According to r²SCAN, Gd₂Hf₃ (space group No. 63) has a B_0 of 60 GPa.

At the r²SCAN level, SnGe2Si (space group I-42d) shows a B_0 of 68 GPa.

According to r²SCAN, N₁₀Na₂Zr₇ (space group No. 12) has a heat of formation of -1.6 eV atom⁻¹.

According to PBE0, Ac₂LiO₆Ta (space group No. 148) has a theoretical VBM–CBM gap of 6.7 eV.

At the r²SCAN+rVV10 level, Bi₂O₁₄SbSe₂V (space group No. 163) shows a heat of formation of -1.3 eV atom⁻¹.

At the r²SCAN level, LiNO₂Zr₂ (space group No. 164) shows a heat of formation of -2.5 eV atom⁻¹.

According to r²SCAN, the (30-31) surface of ThFe5 (space group P6/mmm) has a WF of 3.6 eV.

At the r²SCAN+rVV10 level, Pt₅Te₈ (space group No. 164) shows a B_0 of 62 GPa.

According to r²SCAN+U, CrMo₇O₄₈Ta₁₆ (space group No. 1) has a heat of formation of -2.7 eV atom⁻¹.

According to HSE06 with spin-orbit coupling where it matters, at 300 K, Ag₂HgO₄Si (space group No. 42) has a m*_DOS,e (HSE06) of 0.33 mₑ.

At the r²SCAN level, Cs₄F₉NaO₃SnW (space group No. 6) shows a theoretical VBM–CBM gap of 4.5 eV.

According to r²SCAN+rVV10, dolomite-type SrSn(BO3)2 (space group R-3) has a calculated density of 4.56 g/cm3, an E_hull (compound itself excluded from the hull) of -5 meV per atom and a cohesive energy of 6.19 eV atom⁻¹.

According to r²SCAN+U, CoLiO₇P₂ (space group No. 4) has a theoretical direct gap E_g^dir of 1.60 eV.

At the r²SCAN level, AuO₄V (space group No. 15) shows an atomic volume of 16 Å³/atom.

According to r²SCAN, Pd₄Pt₈Th (space group No. 139) has a calculated density of 17.02 g/cm3, an E_hull (compound itself excluded from the hull) of 141 meV per atom, a cohesive energy of 5.50 eV atom⁻¹ and an electronic DOS g(E_F) of 1.12 per eV per atom.

In experiments on Se (P3121), the band gap is 1.8 eV (298 K). According to DD-r²SCANH with spin-orbit coupling, trigonal Se has a theoretical VBM–CBM gap of 1.5 eV.

According to r²SCAN+rVV10, the (100) As₂Ba₄Te surface (space group No. 122) has a γ_surf of 0.7 J/m².

In the lab, Ca3O5Si (R3m) shows a formation enthalpy of -700.6 kcal/mol (hatrurite). At the r²SCAN level, rhombohedral Ca₃O₅Si (space group No. 160) shows a heat of formation of -3.3 eV atom⁻¹.

According to r²SCAN+rVV10, V_Sb⁰ in Ag₂Ca₅Sb (space group No. 140) has a ΔM_tot per vacancy of -1.52 Bohr magnetons.

According to r²SCAN, BLi₂Rh₂ (space group No. 127) has a calculated density of 5.92 g/cm3, an E_hull (compound itself excluded from the hull) of 107 meV per atom, a cohesive energy of 4.37 eV atom⁻¹ and an electronic DOS g(E_F) of 0.42 per eV per atom.

According to r²SCAN, the (102) surface of PbLa7GaAl7O24 (space group P1) (remark: may be polar) has a γ_surf of 1.5 J/m².

According to r²SCAN+U, VO2(M1) (space group P21/c) has a theoretical direct gap E_g^dir of 0.72 eV.

According to r²SCAN, B₃NbV (space group No. 63) has a calculated density of 6.38 g/cm3, an E_hull (compound itself excluded from the hull) of 11 meV per atom, a cohesive energy of 6.76 eV atom⁻¹ and an electronic DOS g(E_F) of 0.36 per eV per atom.

At the HSE06, on the structure from r²SCAN+U+rVV10, of the electrons alone, at long wavelengths level, CuO₄Se (space group No. 2) shows a refr. index of 1.861 and a birefringence Δn of 0.160.

At the r²SCAN+rVV10 level, Fe₂Ru₈Si₃Sn₂Ti₅ (space group No. 166) shows a modulus of elasticity in shear of 137 GPa and an elastic modulus of 344 GPa.

According to r²SCAN, Y2ScN3 (space group P-3m1) has a magnetic moment of 0.0 μB/atom.

According to r²SCAN+U, O₇Tm₂V₂ (space group No. 4) has a calculated density of 7.54 g/cm3 and an E_hull (compound itself excluded from the hull) of 36 meV per atom.

According to HSE06, CaLaZn(PO4)F4 (space group I-4) has a theoretical VBM–CBM gap of 6.4 eV.

According to r²SCAN+rVV10, CoZn3 (space group Pm-3m) has an atomic volume of 13 Å³/atom.

At the r²SCAN+rVV10 level, Cu₃KSr₂ZnZr (space group No. 156) shows a theoretical VBM–CBM gap of 0.0 eV.

At the r²SCANh level, Li3Nb2VO6 (space group Cmcm) shows an atomic volume of 9 Å³/atom.

At the r²SCAN level, Ti3NbAl2 (space group P-3m1) (remark: the magnetic order is undecided) shows a largest local moment of 0.08 Bohr magnetons, a magnetic polarization J of 0.01 T, a magnitude of the spin polarisation P at the Fermi energy of 9 % and a magnetic energy difference ΔE = E_other − E_FM (lowest-energy other order) of 0.0 meV per magnetic atom.